DFT results

* Co2Hf3Si4 (C2/m), neutral Hf vacancy (13-fold site), 27-atom cell: DFT (PBEsol) N(E) within ~0.4 eV of EF 0.547 states/eV per atom
* Ag4CuIn (P3m1): DFT (PBEsol) elastic stiffness constant C33 169.2 GPa, elastic stiffness constant C44 36.13 GPa, Poisson's ratio from the Hill-averaged bulk and shear moduli 0.404, vL (polycrystal) 3.671 km/s, polycrystalline transverse sound velocity 1.472 km/s, elastic-constant Debye temperature TD 193.8 K
* SrVCoP2 (I-4m2): DFT (PBEsol) bulk modulus B0 85 GPa
* Mn2ZrWO8 (Cmmm), (010) surface, 3.5 Å film: hybrid DFT (HSE06) (remark: not the ground state) calculated band-gap energy 2.77 eV
* Zr2Ti3NbN6 (P3m1), neutral Nb_Zr center (site 2 of 2), relative to the pure elements, supercell of 48 atoms: DFT (r2SCAN) defect formation energy 1.26 eV
* NbIr3 (P6_3/mmc): rev-vdW-DF2 N(E) within ~0.2 eV of EF 0.378 states/eV per atom
* IrCoNi2Al4 (R-3m), neutral Ni-on-Ir antisite, 32-atom cell, from the pure elements: r2SCAN+rVV10 defect formation energy 0.64 eV
* PtPd4Cu3 (Pmma), neutral Cu-on-Pt antisite, 32-atom cell, from the pure elements: DFT-LDA (remark: doubtful: it includes the strain energy of another functional's geometry) defect formation energy 0.23 eV
* Mg5La6Ag (Cmmm), neutral Ag_La center (14-fold site), supercell size: 36 atoms: DFT (PBEsol) N(E) within ~0.4 eV of EF 1.034 states/eV per atom
* SrLaCuSe3 (P-1), neutral Cu_Se center (3-fold site), relative to the pure elements, supercell of 36 atoms: hybrid DFT (HSE06) (remark: doubtful: it includes the strain energy of another functional's geometry) defect formation energy 4.17 eV
* NbVO5 (P-1): DFT (PBEsol) orientationally averaged effective hole mass (harmonic average) 2.741 m0, enthalpy of mixing ΔH_mix from the C2/c end members Nb2O5 and V2O5 10.92 meV per atom
* Ca2GeS4 (Fddd): PET-OMat-S (machine-learned potential) cell volume per atom 25.4 Å³ per atom
* Ti2CSi (P6_3/mmc), Bi_Si center, substituted fraction x = 1/8: r2SCAN+rVV10 energy of substitution 1.38 eV
* Ba2Au3AgGa4 (P-4m2): DFT (r2SCAN) lattice parameter a 4.657 Å, lattice constant c 10.53 Å
* SrPtAl2(11-20) surface (R-3m), film thickness 6.5 Å: hybrid DFT (HSE06) (remark: doubtful: it includes the strain energy of another functional's geometry) E_surf 1.18 J/m2
* Ag2HgGeTe2Se2 (P1): DFT (PBEsol) cell volume per atom 28.3 Å³ per atom